Computed values

Task: estimate the GGA-PBEsol result for HfNbCP (P4/mmm).
Answer: average volume per atom 14 Å^3/atom

Task: estimate the HSE result for SnGe<sub>3</sub>Te<sub>4</sub>(0 1 0) (Cm) (10.6 Å film).
Answer: IP 4.8 eV

Q: What does GGA-PBE give for N<sub>O</sub> (site 1 of 4) in CdZn<sub>6</sub>O<sub>7</sub> (C2/m) (7.14% N) (remark: doubtful)?
A: The net magnetic moment of the simulation cell (spin only) is 0.347 μ_B and the maximum local spin moment is 0.093 μ_B.

Q: What does GGA-PBE give for Ru(0001) (8.6 Å film)?
A: The density of states within about 0.2 eV of the Fermi energy is 1.265 states/eV per atom.

Task: estimate the PBE+D3(BJ) result for Sr3InN3 (P63/m) (remark: doubtful: it includes the strain energy of another functional's geometry).
Answer: formation enthalpy -0.5 eV/atom

Q: What does HSE06@PBE give for tetragonal HfO<sub>2</sub>?
A: The theoretical VBM–CBM gap is 6.4 eV.
As measured, HfO2 (phase not stated) has a band gap of 6.0 eV (gate dielectric).

Q: What does PET-OMAD-S (machine-learned potential) give for a neutral Ta-on-Sn antisite in Ta6SnGe (Pm-3) (32-atom cell, from the pure elements)?
A: The formation enthalpy is 0.1 eV.

Q: What does SevenNet-l3i5+D3(BJ) (machine-learned potential) give for As1 Cl3 F3 K1 Rb2 (Fmm2, no. 42) (remark: doubtful: the cell and its end members may not have kept one structure)?
A: The Rb<sub>2</sub>KAsF<sub>6</sub>–Rb<sub>2</sub>KAsCl<sub>6</sub> mixing energy (Fm-3m endmembers as reference) is 7.326 meV per atom.